DFT results

With PBEsol, we obtain for Si: the Si(001) surface with 2 Sn and 1 H added, structure f11c4a an energy relative to the initial configuration of -0.65 eV.